First-principles data

Within a mean-field microkinetic model on r2SCAN+rVV10//rev-vdW-DF2 (worse than guessing on published processes), the Rh(C2H4)2(acac)/O2/CH3OH ABC-type thermal ALD process for Rh on Rh(111) (doses: 10 Pa for 2 s then 100 Pa for 10 s then 100 Pa for 10 s, with 5 s purges, acac: acetylacetonate) (remark: this model missed its lab check; depends on steps whose barriers are unknown; the model has no sink for the precursor's carbon, so any that stays limits growth; no sign that the precursor is stable; the slab's lower magnetic state isn't used) is found to have a maximum deposition temperature within the ALD window, scanned from 50 to 400 °C of 400 °C.